r2SCAN meta-GGA predicts that TiOs on β-Ga2O3(001) has an interface energy per unit area of -1.57 J m-2. r2SCAN meta-GGA gives IrO2 on ZnO(10-10) an interface energy per unit area of 1.07 J m-2. r2SCAN meta-GGA predicts that the platinum/germanium(111) interface has an interface energy per unit area of -2.09 J m-2. r2SCAN meta-GGA gives the MoIr/indium phosphide (001) interface an interface energy per unit area of 0.77 J m-2. r2SCAN meta-GGA predicts that the Pt₃Ga/6H-SiC(0001) interface has an interface energy per unit area of 0.35 J m-2. r2SCAN meta-GGA gives Ti3Pd5 on SiGe(001) an interface energy per unit area of 0.09 J m-2. r2SCAN meta-GGA predicts that the cobalt disilicide/silicon(110) interface, with interfacial Al has an interface energy per unit area of 1.00 J m-2. r2SCAN meta-GGA predicts that the VSn₂/gallium nitride (0001) interface has an interface energy per unit area of 0.68 J m-2.